crystal & symmetry & method & Ga$_{8}$PAs$_{7}$–Al$_{8}$PAs$_{7}$ mixing energy (Cm endmembers as reference) [meV per atom] \\
\hline
Al$_{5}$Ga$_{3}$PAs$_{7}$ & Cm, #8 & r2SCAN meta-GGA & 3.917 \\